Simulation summary

Crystal; Case; Functional; Remark; Excess energy per surface area (mean of both faces, relative to the crystal) [J/m²]; Energy relative to the bulk monoclinic (P21/c) phase [meV per cation]; Vacuum level at the polarization's positive face minus that at its negative face [eV]
freestanding (001)-oriented ZrO₂ thin film 2 cation layers thick, cut from the ferroelectric orthorhombic Pca2_1 phase; polar c axis, 1×2 supercell, 1 O²⁻ added to the positive surface and as many removed from the negative surface per 53 Å² cell, surfaces labeled by the as-cut polarization; r2SCAN+rVV10; "not checked against measurements; the film left that phase as it relaxed, and what it became depends on the search"; 1.610; 1375.7; 0.28